First-principles data

| crystal | symmetry | case | theory | remark | result |
|---|---|---|---|---|---|
| Sb₂Te₃ | - | Te primary knock-on atom (PKA), Bi2Te3-type, 3 Sb nearest neighbours, 140 atoms, 0 K, lattice fixed at r2SCAN+rVV10, PKA launched about 3° off [0001], 53° away from a bonded neighbour, passing 2.3 Å from the Te atom lying 3.8 Å ahead | r2SCAN molecular dynamics | not checked against measurements | E_d (any lasting lattice damage) 11.4 eV |
| GaP | #216 | Ga primary knock-on atom (PKA), 144-atom cell, T = 0 K, struck atom bound to 4 P atoms, initial momentum tilted about 3° from [100] and 53° from the direction of a bonding partner, P atom 4.2 Å forward along the recoil axis at a lateral offset of 1.8 Å | r2SCAN molecular dynamics | not checked against measurements | E_d (any lasting lattice damage) 18.0 eV; displacement threshold T_d for generating any Frenkel pair 18.0 eV |